Calculated properties

Sr4SnO6 in R-3c, Ga substituting for Sn, 1 in 4; DFT (r2SCAN); ΔE_sub: 1.75 eV
Zr5Pb3O in #193, Cl_O, sublattice concentration 1/4; hybrid DFT (HSE06); ΔE_sub: 2.74 eV